DFT results

formula & space group & method & remark & bulk modulus B$_0$ [GPa] \\
\hline
BaAg$_2$InSe$_4$ & I-42m, tetragonal & PET-MAD-S 1.6 (machine-learned potential) & - & 44 \\
Ta$_5$Mo$_2$ & C2/m, monoclinic & EAM (force field) & - & 207 \\
La2ScTe2S2 & I4/mmm & DFT (PBEsol) & - & 68 \\
LaFeAl4 & Pmma & DFT (PBEsol) & - & 89 \\
Cd$_4$ZnSe$_2$S$_3$ & P1, triclinic & Stillinger-Weber (force field) & - & 62 \\
Pd5Ag4 & I4/mmm & DFT (PBEsol) & - & 162 \\
BaCuSi & P2$_1$3, cubic & PET-MAD-S 1.6 (machine-learned potential) & - & 57 \\
Fe$_2$Pd$_6$Au & Fmmm, orthorhombic & DFT (PBEsol) & - & 195 \\
HgMoIr$_2$ & P4/mmm, tetragonal & PET-OMat-S (machine-learned potential) & - & 205 \\
Hf$_3$VN$_4$ & Pm-3m, cubic & SevenNet-l3i5 (machine-learned potential) & not the ground state & 285 \\
FeIr$_8$ & I4/mmm, tetragonal & MACE-MPA-0 (machine-learned potential) & - & 384 \\
Cd$_2$Hg$_2$SiGeSe$_8$ & C2, monoclinic & MACE-MPA-0 (machine-learned potential) & - & 29 \\
Ru7Ni3 & P-6m2 & DFT (PBEsol) & - & 297 \\
Zr$_6$Se$_3$S & Amm2, orthorhombic & DFT (PBEsol) & - & 82 \\
Ru$_7$Ir$_3$ & P-6m2, hexagonal & PET-MAD-S 1.6 (machine-learned potential) & - & 265 \\
RbLiSnBrCl$_5$ & P1, triclinic & SevenNet-l3i5+D3(BJ) (machine-learned potential) & - & 14 \\
Pb$_4$O$_2$SBr$_2$ & C2/m, monoclinic & SevenNet-0 (machine-learned potential) & - & 18 \\
HfTi$_5$In$_6$ & Immm, orthorhombic & SevenNet-l3i5 (machine-learned potential) & - & 98 \\
Si$_2$Te$_3$S & P1, triclinic & rev-vdW-DF2 & - & 13 \\
TiPtAu & I4mm & PET-MAD-S 1.6 (machine-learned potential) & - & 158 \\
HfTiB$_4$ & I-4m2, tetragonal & DFT (PBEsol) & - & 265 \\
WTi$_2$VO$_8$ & Cmmm, orthorhombic & MACE-MPA-0 (machine-learned potential) & not the ground state & 187 \\
ScRuIn & P-62m, hexagonal & PET-MAD-S 1.6 (machine-learned potential) & - & 115 \\
LaLu$_2$NiAl$_3$Ge$_2$ & Amm2, orthorhombic & PET-OMat-S (machine-learned potential) & - & 83 \\
Hf$_8$Si & I4/mmm, tetragonal & PET-OMat-S (machine-learned potential) & - & 105 \\
Ti$_2$Ta$_2$NbRu$_5$ & P4/mmm, tetragonal & DFT (PBEsol) & - & 243 \\
Ca$_8$BiAs$_3$O$_2$ & Amm2, orthorhombic & SevenNet-l3i5+D3(BJ) (machine-learned potential) & - & 56 \\
HfTiAu$_2$ & C2/m, monoclinic & DFT (PBEsol) & - & 158 \\
Ti$_3$VAl$_2$C$_2$ & P-3m1, trigonal & DFT (PBEsol) & - & 153 \\
Y8C3N & R-3m & PET-MAD-S 1.6 (machine-learned potential) & - & 52 \\
K2Mg2CuAgSe4 & P-1 & r2SCAN meta-GGA & - & 19 \\
Hf$_2$CuIn & I4/mmm, tetragonal & DFT (PBEsol) & - & 123 \\